Simulation summary

crystal  space group  case  functional  result
vacancy-ordered double perovskite HfCs$_{2}$Cl$_{6}$  -  -  AM05  mean electronic relative permittivity 2.865; long-wavelength refractive index (mean over directions) 1.693; birefringence (extraordinary less ordinary index) 0.000
Ca4PCl5  C2/m  -  PET-OMat-S (machine-learned potential)  lowest optical phonon at the zone centre (negative if imaginary) 61.14 cm⁻¹
ordered PbSi$_{0.25}$Ge$_{0.75}$  R3m  -  r²SCAN  density of states within about 0.2 eV of the Fermi level 0.374 states/eV per atom
ZrLiNaSe$_{3}$  C2/m  -0.8% biaxial strain in the (001) plane  PET-MAD-S 1.6 (machine-learned potential)  energy relative to the unstrained cell 0.792 meV/atom; mean in-plane stress, positive in tension -0.714 GPa